Relaxed structures from a DFT study of the etch step (*Si)2(*SiI)SiI + H2O(g) → (*Si)2(*SiI)Si(OH) + HI(g) (H2O replacing I) on Si(100)-(2×1), with one I on each dimer atom

They can include metastable forms, forms that only their symmetry keeps from distorting, and reference structures, such as a clean host or a free molecule. Many lattices were held, and may come from another functional. Learned potentials proposed many of the starting structures, and made any amorphous part.

A slab (18 H, 8 I, 1 O and 56 Si atoms), relaxed in r2SCAN+rVV10 with the first 32 atoms held:
83
Lattice="10.8715 0 0 0 10.8715 0 0 0 27.5" pbc="T T F"
H 0.806 0.806 6.005
H 6.239 0.804 6
H 1.912 1.912 6.005
H 7.35 1.914 6
H 3.524 3.524 6.005
H 8.957 3.522 6
H 4.63 4.63 6.005
H 10.068 4.632 6
H 0.804 6.239 6
H 6.242 6.242 6.005
H 7.348 7.348 6.005
H 1.914 7.35 6
H 3.522 8.957 6
H 8.959 8.959 6.005
H 4.632 10.068 6
H 10.066 10.066 6.005
Si 0 0 6.928
Si 5.436 0 6.928
Si 2.718 2.718 6.928
Si 8.154 2.718 6.928
Si 0 5.436 6.928
Si 5.436 5.436 6.928
Si 2.718 8.154 6.928
Si 8.154 8.154 6.928
Si 4.077 1.359 8.287
Si 9.513 1.359 8.287
Si 1.359 4.077 8.287
Si 6.795 4.077 8.287
Si 4.077 6.795 8.287
Si 9.513 6.795 8.287
Si 1.359 9.513 8.287
Si 6.795 9.513 8.287
Si 5.461 2.693 9.62
Si 10.85 2.741 9.641
Si 8.181 5.415 9.642
Si 0.021 8.133 9.633
Si 5.414 8.176 9.642
Si 2.738 10.843 9.642
Si 8.133 0.021 9.656
Si 2.688 5.466 9.656
Si 1.347 1.345 10.914
Si 4.092 4.063 10.894
Si 6.81 6.807 10.914
Si 9.525 9.501 10.927
Si 6.779 1.376 11.074
Si 9.526 4.087 11.078
Si 1.337 6.818 11.092
Si 4.066 9.499 11.08
Si 2.74 2.689 12.198
Si 5.463 5.418 12.199
Si 8.169 8.155 12.26
Si 0 10.858 12.261
Si 5.417 0.004 12.459
Si 8.149 2.738 12.459
Si 10.861 5.457 12.498
Si 2.696 8.165 12.502
Si 1.482 4.014 13.641
Si 4.137 6.672 13.647
Si 9.537 1.284 13.694
Si 3.986 1.404 13.721
Si 6.749 4.17 13.719
Si 6.871 9.488 13.693
Si 9.418 6.868 13.8
Si 1.288 9.61 13.801
Si 0.44 2.298 14.8
Si 4.966 3.19 14.844
Si 5.855 7.716 14.802
Si 3.272 4.878 14.942
Si 2.139 0.612 14.998
Si 7.546 6.018 14.995
Si 10.35 8.679 14.993
Si 8.647 10.379 14.984
O 1.48 6.641 15.12
H 0.879 6.167 15.723
H 1.932 7.242 15.741
I 10.353 3.373 16.799
I 4.78 8.675 16.8
I 5.802 2.384 16.982
I 3.082 5.073 17.424
I 0.019 8.179 17.392
I 8.282 10.73 17.39
I 2.325 0.537 17.457
I 7.654 5.859 17.455

A slab (18 H, 8 I, 1 O and 56 Si atoms), relaxed in r2SCAN+rVV10 with the first 32 atoms held:
83
Lattice="10.8715 0 0 0 10.8715 0 0 0 27.5" pbc="T T F"
H 0.806 0.806 6.005
H 6.239 0.804 6
H 1.912 1.912 6.005
H 7.35 1.914 6
H 3.524 3.524 6.005
H 8.957 3.522 6
H 4.63 4.63 6.005
H 10.068 4.632 6
H 0.804 6.239 6
H 6.242 6.242 6.005
H 7.348 7.348 6.005
H 1.914 7.35 6
H 3.522 8.957 6
H 8.959 8.959 6.005
H 4.632 10.068 6
H 10.066 10.066 6.005
Si 0 0 6.928
Si 5.436 0 6.928
Si 2.718 2.718 6.928
Si 8.154 2.718 6.928
Si 0 5.436 6.928
Si 5.436 5.436 6.928
Si 2.718 8.154 6.928
Si 8.154 8.154 6.928
Si 4.077 1.359 8.287
Si 9.513 1.359 8.287
Si 1.359 4.077 8.287
Si 6.795 4.077 8.287
Si 4.077 6.795 8.287
Si 9.513 6.795 8.287
Si 1.359 9.513 8.287
Si 6.795 9.513 8.287
Si 5.463 2.691 9.633
Si 10.85 2.739 9.638
Si 8.172 5.414 9.645
Si 2.697 5.457 9.648
Si 0.016 8.139 9.636
Si 5.416 8.175 9.639
Si 2.743 10.847 9.642
Si 8.13 0.024 9.65
Si 1.36 1.359 10.914
Si 4.092 4.066 10.911
Si 6.79 6.797 10.924
Si 9.512 9.513 10.927
Si 6.788 1.367 11.085
Si 9.506 4.066 11.072
Si 1.349 6.808 11.068
Si 4.089 9.516 11.076
Si 0.001 0.009 12.243
Si 2.742 2.7 12.224
Si 5.441 5.422 12.239
Si 8.147 8.156 12.247
Si 10.857 5.439 12.448
Si 5.44 0.005 12.491
Si 8.147 2.72 12.491
Si 2.718 8.164 12.458
Si 1.446 4.029 13.647
Si 9.562 1.276 13.738
Si 4.121 6.713 13.685
Si 9.429 6.844 13.717
Si 6.878 9.461 13.742
Si 1.309 9.598 13.714
Si 4.007 1.418 13.752
Si 6.736 4.155 13.754
Si 0.496 2.27 14.849
Si 4.919 3.238 14.921
Si 3.207 4.932 14.93
Si 5.883 7.672 14.878
Si 10.428 8.598 14.894
Si 2.173 0.541 14.969
Si 7.61 5.99 14.972
Si 8.716 10.312 14.978
O 2.819 5.295 16.489
H 2.019 4.862 16.832
I 0.425 7.758 17.028
I 10.805 3.206 17.064
I 5 8.271 17.078
I 5.435 2.725 17.262
I 2.414 0.212 17.385
I 7.959 5.744 17.386
I 8.341 10.741 17.359
H 3.329 5.781 18.497
I 2.702 5.908 19.989

A slab (18 H, 8 I, 1 O and 56 Si atoms), relaxed in r2SCAN+rVV10 with the first 32 atoms held:
83
Lattice="10.8715 0 0 0 10.8715 0 0 0 27.5" pbc="T T F"
H 0.806 0.806 6.005
H 6.239 0.804 6
H 1.912 1.912 6.005
H 7.35 1.914 6
H 3.524 3.524 6.005
H 8.957 3.522 6
H 4.63 4.63 6.005
H 10.068 4.632 6
H 0.804 6.239 6
H 6.242 6.242 6.005
H 7.348 7.348 6.005
H 1.914 7.35 6
H 3.522 8.957 6
H 8.959 8.959 6.005
H 4.632 10.068 6
H 10.066 10.066 6.005
Si 0 0 6.928
Si 5.436 0 6.928
Si 2.718 2.718 6.928
Si 8.154 2.718 6.928
Si 0 5.436 6.928
Si 5.436 5.436 6.928
Si 2.718 8.154 6.928
Si 8.154 8.154 6.928
Si 4.077 1.359 8.287
Si 9.513 1.359 8.287
Si 1.359 4.077 8.287
Si 6.795 4.077 8.287
Si 4.077 6.795 8.287
Si 9.513 6.795 8.287
Si 1.359 9.513 8.287
Si 6.795 9.513 8.287
Si 8.132 0.018 9.635
Si 5.458 2.7 9.65
Si 10.849 2.739 9.646
Si 8.175 5.415 9.635
Si 2.698 5.455 9.635
Si 0.023 8.132 9.646
Si 5.414 8.172 9.65
Si 2.74 10.853 9.636
Si 1.373 1.364 10.92
Si 4.069 4.083 10.925
Si 6.803 6.787 10.924
Si 9.499 9.506 10.919
Si 6.807 1.355 11.074
Si 9.51 4.09 11.071
Si 1.363 6.781 11.07
Si 4.066 9.516 11.074
Si -0.001 -0.001 12.213
Si 5.436 5.435 12.248
Si 2.706 2.742 12.255
Si 8.165 8.13 12.255
Si 5.437 0 12.46
Si 8.161 2.725 12.472
Si 0.001 5.435 12.475
Si 2.712 8.144 12.471
Si 9.619 1.319 13.699
Si 4.024 1.435 13.693
Si 6.705 4.112 13.732
Si 4.167 6.758 13.734
Si 6.851 9.437 13.696
Si 1.253 9.551 13.696
Si 1.403 4.021 13.772
Si 9.47 6.851 13.769
Si 2.252 0.435 14.841
Si 8.622 10.434 14.846
Si 3.236 4.967 14.903
Si 7.638 5.902 14.899
Si 0.582 2.155 14.965
Si 4.884 3.219 14.973
Si 5.991 7.65 14.972
Si 10.292 8.714 14.964
O 0.005 5.434 15.541
H 10.257 4.981 16.144
H 0.616 5.887 16.151
I 7.944 0.542 16.977
I 2.937 10.312 16.965
I 8.046 4.996 17.173
I 2.832 5.863 17.183
I 0.414 2.526 17.4
I 4.946 2.706 17.378
I 5.934 8.153 17.38
I 10.463 8.334 17.398

A slab (18 H, 8 I, 1 O and 56 Si atoms), relaxed in r2SCAN+rVV10 with the first 32 atoms held:
83
Lattice="10.8715 0 0 0 10.8715 0 0 0 27.5" pbc="T T F"
H 0.806 0.806 6.005
H 6.239 0.804 6
H 1.912 1.912 6.005
H 7.35 1.914 6
H 3.524 3.524 6.005
H 8.957 3.522 6
H 4.63 4.63 6.005
H 10.068 4.632 6
H 0.804 6.239 6
H 6.242 6.242 6.005
H 7.348 7.348 6.005
H 1.914 7.35 6
H 3.522 8.957 6
H 8.959 8.959 6.005
H 4.632 10.068 6
H 10.066 10.066 6.005
Si 0 0 6.928
Si 5.436 0 6.928
Si 2.718 2.718 6.928
Si 8.154 2.718 6.928
Si 0 5.436 6.928
Si 5.436 5.436 6.928
Si 2.718 8.154 6.928
Si 8.154 8.154 6.928
Si 4.077 1.359 8.287
Si 9.513 1.359 8.287
Si 1.359 4.077 8.287
Si 6.795 4.077 8.287
Si 4.077 6.795 8.287
Si 9.513 6.795 8.287
Si 1.359 9.513 8.287
Si 6.795 9.513 8.287
Si 5.457 2.696 9.632
Si 10.85 2.74 9.632
Si 0.022 8.131 9.631
Si 5.413 8.176 9.631
Si 8.13 0.023 9.651
Si 8.177 5.412 9.651
Si 2.695 5.459 9.652
Si 2.741 10.848 9.651
Si 1.351 1.367 10.914
Si 4.086 4.069 10.916
Si 6.786 6.804 10.913
Si 9.523 9.504 10.915
Si 6.782 1.371 11.078
Si 9.524 4.064 11.078
Si 1.346 6.806 11.078
Si 4.088 9.5 11.078
Si 0.001 0.001 12.233
Si 2.718 2.717 12.232
Si 5.436 5.438 12.234
Si 8.154 8.153 12.23
Si 5.435 -0.001 12.475
Si 8.153 2.718 12.477
Si 10.87 5.435 12.476
Si 2.716 8.154 12.476
Si 9.552 1.261 13.716
Si 3.979 1.398 13.717
Si 1.455 4.035 13.715
Si 6.752 4.173 13.717
Si 4.112 6.695 13.718
Si 9.413 6.834 13.715
Si 6.892 9.471 13.713
Si 1.315 9.606 13.719
Si 0.445 2.272 14.849
Si 4.986 3.165 14.848
Si 5.884 7.704 14.841
Si 10.42 8.596 14.851
Si 2.144 0.57 14.985
Si 3.286 4.863 14.989
Si 7.582 6.004 14.988
Si 8.724 10.3 14.986
I 5.895 2.264 16.933
I 10.415 3.199 16.927
I 0.429 7.704 16.948
I 5.02 8.668 16.925
I 2.343 0.383 17.437
I 3.092 5.088 17.426
I 7.768 5.813 17.433
I 8.543 10.518 17.431
H 2.91 7.926 18.828
O 2.513 7.737 19.687
H 2.184 8.589 19.989

A slab (17 H, 7 I, 1 O and 56 Si atoms), relaxed in r2SCAN+rVV10 with the first 32 atoms held:
81
Lattice="10.8715 0 0 0 10.8715 0 0 0 27.5" pbc="T T F"
H 0.806 0.806 6.005
H 6.239 0.804 6
H 1.912 1.912 6.005
H 7.35 1.914 6
H 3.524 3.524 6.005
H 8.957 3.522 6
H 4.63 4.63 6.005
H 10.068 4.632 6
H 0.804 6.239 6
H 6.242 6.242 6.005
H 7.348 7.348 6.005
H 1.914 7.35 6
H 3.522 8.957 6
H 8.959 8.959 6.005
H 4.632 10.068 6
H 10.066 10.066 6.005
Si 0 0 6.928
Si 5.436 0 6.928
Si 2.718 2.718 6.928
Si 8.154 2.718 6.928
Si 0 5.436 6.928
Si 5.436 5.436 6.928
Si 2.718 8.154 6.928
Si 8.154 8.154 6.928
Si 4.077 1.359 8.287
Si 9.513 1.359 8.287
Si 1.359 4.077 8.287
Si 6.795 4.077 8.287
Si 4.077 6.795 8.287
Si 9.513 6.795 8.287
Si 1.359 9.513 8.287
Si 6.795 9.513 8.287
Si 8.132 0.022 9.637
Si 5.466 2.689 9.646
Si 10.848 2.74 9.643
Si 8.171 5.415 9.641
Si 2.695 5.458 9.63
Si 5.414 8.177 9.644
Si 2.741 10.85 9.639
Si 0.017 8.138 9.651
Si 1.362 1.358 10.916
Si 4.077 4.081 10.899
Si 6.792 6.794 10.924
Si 9.5 9.524 10.93
Si 6.809 1.346 11.086
Si 9.499 4.071 11.073
Si 1.367 6.79 11.068
Si 4.083 9.523 11.077
Si 10.866 0.015 12.247
Si 2.731 2.72 12.217
Si 5.423 5.43 12.231
Si 8.14 8.16 12.251
Si 10.87 5.426 12.448
Si 8.158 2.706 12.494
Si 2.73 8.154 12.458
Si 5.453 10.864 12.493
Si 4.036 1.45 13.705
Si 1.428 4.006 13.683
Si 6.699 4.12 13.708
Si 4.151 6.74 13.716
Si 9.462 6.861 13.691
Si 1.287 9.562 13.69
Si 9.596 1.3 13.771
Si 6.857 9.429 13.776
Si 2.259 0.466 14.857
Si 0.584 2.199 14.939
Si 4.861 3.287 14.946
Si 3.16 4.996 14.914
Si 7.682 5.893 14.861
Si 10.382 8.638 14.938
Si 8.673 10.358 14.945
Si 5.964 7.585 14.975
O 2.717 5.524 16.404
H 2.199 4.907 16.942
I 8.398 5.048 17.035
I 3.036 10.578 17.04
I 8.069 0.179 17.215
I 0.084 8.017 17.234
I 0.513 2.759 17.357
I 5.097 3.003 17.38
I 5.51 7.734 17.381

A slab (17 H, 7 I, 1 O and 56 Si atoms), relaxed in r2SCAN+rVV10 with the first 32 atoms held:
81
Lattice="10.8715 0 0 0 10.8715 0 0 0 27.5" pbc="T T F"
H 0.806 0.806 6.005
H 6.239 0.804 6
H 1.912 1.912 6.005
H 7.35 1.914 6
H 3.524 3.524 6.005
H 8.957 3.522 6
H 4.63 4.63 6.005
H 10.068 4.632 6
H 0.804 6.239 6
H 6.242 6.242 6.005
H 7.348 7.348 6.005
H 1.914 7.35 6
H 3.522 8.957 6
H 8.959 8.959 6.005
H 4.632 10.068 6
H 10.066 10.066 6.005
Si 0 0 6.928
Si 5.436 0 6.928
Si 2.718 2.718 6.928
Si 8.154 2.718 6.928
Si 0 5.436 6.928
Si 5.436 5.436 6.928
Si 2.718 8.154 6.928
Si 8.154 8.154 6.928
Si 4.077 1.359 8.287
Si 9.513 1.359 8.287
Si 1.359 4.077 8.287
Si 6.795 4.077 8.287
Si 4.077 6.795 8.287
Si 9.513 6.795 8.287
Si 1.359 9.513 8.287
Si 6.795 9.513 8.287
Si 5.462 2.691 9.63
Si 10.849 2.738 9.64
Si 8.175 5.412 9.643
Si 2.697 5.457 9.649
Si 0.017 8.137 9.633
Si 5.416 8.176 9.64
Si 2.742 10.85 9.644
Si 8.128 0.025 9.652
Si 1.359 1.361 10.918
Si 4.091 4.064 10.908
Si 6.794 6.795 10.918
Si 9.515 9.51 10.923
Si 6.785 1.37 11.086
Si 9.504 4.064 11.077
Si 1.345 6.809 11.067
Si 4.09 9.52 11.077
Si 0 0.003 12.241
Si 2.734 2.71 12.228
Si 5.445 5.421 12.229
Si 8.151 8.154 12.242
Si 5.436 0.013 12.495
Si 8.142 2.718 12.497
Si 10.859 5.435 12.45
Si 2.719 8.166 12.452
Si 9.562 1.271 13.732
Si 1.448 4.04 13.664
Si 4.115 6.705 13.665
Si 9.422 6.832 13.718
Si 6.88 9.463 13.731
Si 1.321 9.604 13.718
Si 3.997 1.427 13.756
Si 6.728 4.159 13.757
Si 0.475 2.286 14.849
Si 4.918 3.239 14.932
Si 5.869 7.678 14.851
Si 10.428 8.597 14.868
Si 2.157 0.563 14.978
Si 3.215 4.937 14.955
Si 7.592 5.998 14.979
Si 8.716 10.308 14.979
O 2.911 5.245 16.534
H 2.224 5.9 16.731
I 10.669 3.222 17.007
I 0.391 7.762 17.047
I 4.944 8.369 17.008
I 5.52 2.634 17.226
I 2.357 0.269 17.406
I 7.885 5.792 17.407
I 8.369 10.668 17.377

A slab (17 H, 7 I, 1 O and 56 Si atoms), relaxed in r2SCAN+rVV10 with the first 32 atoms held:
81
Lattice="10.8715 0 0 0 10.8715 0 0 0 27.5" pbc="T T F"
H 0.806 0.806 6.006
H 6.239 0.804 6
H 1.912 1.912 6.006
H 7.35 1.914 6
H 3.524 3.524 6.006
H 8.957 3.522 6
H 4.63 4.63 6.006
H 10.068 4.632 6
H 0.804 6.239 6
H 6.242 6.242 6.006
H 7.348 7.348 6.006
H 1.914 7.35 6
H 3.522 8.957 6
H 8.959 8.959 6.006
H 4.632 10.068 6
H 10.066 10.066 6.006
Si 0 0 6.928
Si 5.436 0 6.928
Si 2.718 2.718 6.928
Si 8.154 2.718 6.928
Si 0 5.436 6.928
Si 5.436 5.436 6.928
Si 2.718 8.154 6.928
Si 8.154 8.154 6.928
Si 4.077 1.359 8.287
Si 9.513 1.359 8.287
Si 1.359 4.077 8.287
Si 6.795 4.077 8.287
Si 4.077 6.795 8.287
Si 9.513 6.795 8.287
Si 1.359 9.513 8.287
Si 6.795 9.513 8.287
Si 8.13 0.024 9.649
Si 5.463 2.689 9.635
Si 10.85 2.739 9.64
Si 8.178 5.411 9.643
Si 2.697 5.456 9.646
Si 0.015 8.137 9.639
Si 5.415 8.177 9.638
Si 2.74 10.853 9.645
Si 1.359 1.365 10.923
Si 4.087 4.063 10.909
Si 6.794 6.794 10.913
Si 9.51 9.514 10.928
Si 6.792 1.364 11.085
Si 9.509 4.064 11.078
Si 1.349 6.803 11.068
Si 4.088 9.52 11.073
Si -0.001 0.008 12.246
Si 2.732 2.715 12.238
Si 5.449 5.417 12.223
Si 8.143 8.152 12.244
Si 2.719 8.165 12.449
Si 5.439 0.005 12.49
Si 8.152 2.711 12.494
Si 10.864 5.432 12.458
Si 9.57 1.276 13.748
Si 4.006 1.422 13.746
Si 1.439 4.029 13.69
Si 6.732 4.145 13.743
Si 4.122 6.705 13.657
Si 9.432 6.843 13.709
Si 6.875 9.458 13.744
Si 1.313 9.594 13.711
Si 0.494 2.261 14.889
Si 4.91 3.246 14.917
Si 3.205 4.951 14.944
Si 5.889 7.643 14.856
Si 10.427 8.601 14.888
Si 2.182 0.536 14.959
Si 7.623 5.97 14.956
Si 8.71 10.31 14.975
O 2.794 5.313 16.49
H 3.329 5.993 16.926
I 0.41 7.769 17.027
I 10.81 3.086 17.117
I 4.994 8.123 17.106
I 5.447 2.762 17.26
I 2.517 0.172 17.357
I 8.015 5.706 17.358
I 8.247 10.682 17.351

A slab (17 H, 7 I, 1 O and 56 Si atoms), relaxed in r2SCAN+rVV10 with the first 32 atoms held:
81
Lattice="10.8715 0 0 0 10.8715 0 0 0 27.5" pbc="T T F"
H 0.806 0.806 6.005
H 6.239 0.804 6
H 1.912 1.912 6.005
H 7.35 1.914 6
H 3.524 3.524 6.005
H 8.957 3.522 6
H 4.63 4.63 6.005
H 10.068 4.632 6
H 0.804 6.239 6
H 6.242 6.242 6.005
H 7.348 7.348 6.005
H 1.914 7.35 6
H 3.522 8.957 6
H 8.959 8.959 6.005
H 4.632 10.068 6
H 10.066 10.066 6.005
Si 0 0 6.928
Si 5.436 0 6.928
Si 2.718 2.718 6.928
Si 8.154 2.718 6.928
Si 0 5.436 6.928
Si 5.436 5.436 6.928
Si 2.718 8.154 6.928
Si 8.154 8.154 6.928
Si 4.077 1.359 8.287
Si 9.513 1.359 8.287
Si 1.359 4.077 8.287
Si 6.795 4.077 8.287
Si 4.077 6.795 8.287
Si 9.513 6.795 8.287
Si 1.359 9.513 8.287
Si 6.795 9.513 8.287
Si 8.129 0.025 9.65
Si 5.464 2.691 9.632
Si 10.85 2.739 9.638
Si 8.173 5.413 9.644
Si 2.697 5.457 9.647
Si 0.015 8.139 9.636
Si 5.416 8.176 9.639
Si 2.743 10.847 9.643
Si 1.359 1.359 10.913
Si 4.091 4.067 10.91
Si 6.79 6.795 10.921
Si 9.51 9.514 10.927
Si 6.788 1.366 11.086
Si 9.506 4.064 11.073
Si 1.348 6.809 11.066
Si 4.089 9.515 11.076
Si 0.001 0.009 12.242
Si 2.738 2.703 12.223
Si 5.441 5.424 12.237
Si 8.147 8.153 12.246
Si 10.859 5.437 12.448
Si 5.441 0.003 12.491
Si 8.146 2.717 12.493
Si 2.719 8.161 12.457
Si 9.563 1.273 13.74
Si 4.007 1.419 13.746
Si 1.449 4.034 13.653
Si 4.117 6.709 13.689
Si 9.428 6.838 13.715
Si 6.879 9.458 13.743
Si 1.312 9.598 13.712
Si 6.733 4.155 13.75
Si 0.498 2.27 14.846
Si 4.916 3.239 14.917
Si 5.88 7.669 14.879
Si 10.426 8.598 14.882
Si 2.175 0.541 14.966
Si 3.203 4.938 14.951
Si 7.607 5.987 14.97
Si 8.715 10.309 14.979
O 2.841 5.316 16.504
H 2.079 4.857 16.889
I 0.431 7.757 17.012
I 10.794 3.2 17.06
I 5.003 8.279 17.074
I 5.486 2.68 17.234
I 2.42 0.217 17.384
I 7.951 5.741 17.386
I 8.368 10.718 17.37
